First-principles data

Compound; System; Theory; Remark; Result
substrate-free single-layer h-BN; one impact of a neutral 5 eV F atom, normal incidence, aim point 0.1 Å from the highest-lying B, line–atom distances 0.10 Å (B, at top) and 1.38 Å (N, at top), 0 K, depth = distance below the highest host atom, negative when above; r2SCAN molecular dynamics; one trajectory, not a mean; "depth z of the projectile 1.2 fs into the simulation -3.06 Å; depth z of the projectile 9.7 fs into the simulation -2.43 Å; depth z of the projectile 18 fs into the simulation -1.80 Å; depth z of the projectile 26.5 fs into the simulation -1.26 Å; depth z of the projectile 32.4 fs into the simulation -1.28 Å; depth z of the projectile 54.7 fs into the simulation -1.81 Å"
a-SiO2 with 1.4 free OH/nm²; one impact of a neutral 25 eV Ne atom, normal incidence, impact parameters 0.34 Å to O (0.6 Å deep) and 1.46 Å to Si (1.2 Å deep), slab at 0 K, depth measured from the topmost host atom, positive inward; r2SCAN molecular dynamics; "one trajectory, not a mean; a learned potential made the glass"; "depth z of the projectile 41.5 fs into the simulation 0.05 Å; depth z of the projectile 53.5 fs into the simulation 0.12 Å; depth z of the projectile 101.5 fs into the simulation 0.37 Å; depth z of the projectile 152.5 fs into the simulation 0.74 Å; depth z of the projectile 246.5 fs into the simulation 0.62 Å; depth z of the projectile 324.9 fs into the simulation -0.94 Å"